We ran r²SCAN on lanthanum yttrium zinc germanide (LaYZn2Ge2) in P63/mmc, No. 194 and found that its reflectance at 450 nm is 45 %, its reflectance at 550 nm is 51 %, its reflectance at 633 nm is 55 % and its reflectance at 650 nm is 55 %. When TiNb2Ge6 in C222 is calculated with r²SCAN, the reflectance at 450 nm is 57 %, the reflectance at 550 nm is 58 %, the reflectance at 633 nm is 58 % and the reflectance at 650 nm is 57 %. When Ti8C3ON3 in R-3m, No. 166 is calculated with r²SCAN, the reflectance at 450 nm is 38 %, the reflectance at 550 nm is 47 %, the reflectance at 633 nm is 52 % and the reflectance at 650 nm is 56 %. When barium tritelluride in Pmma, No. 51 is calculated with r²SCAN+rVV10, the reflectance at 450 nm is 36 %, the reflectance at 550 nm is 37 %, the reflectance at 633 nm is 39 % and the reflectance at 650 nm is 41 %.